Simulation summary

Calculations on a (01-12) slab of Li3Al2 (R-3m, rhombohedral) (top layer half a layer of Li, then Li and Al) with r²SCAN yield an isotropic part of the surface stress tensor (positive for tension) of 0.3 N/m.
Calculations on a (01-12) slab of Al6C3N2 (R-3m, rhombohedral) (top layer N, then 2 Al) with r²SCAN yield an isotropic part of the surface stress tensor (positive for tension) of 3.8 N/m.
With r²SCAN, we obtain for a (001) slab of BaMgZn2Al (I-4m2, tetragonal) (top layer half a layer of Ba, then Zn) an isotropic part of the surface stress tensor (positive for tension) of -0.2 N/m.
Calculations on a (100) slab of La2RhGa (P21/m, monoclinic) (top layer Ga, then La) with r²SCAN yield an isotropic part of the surface stress tensor (positive for tension) of 0.3 N/m.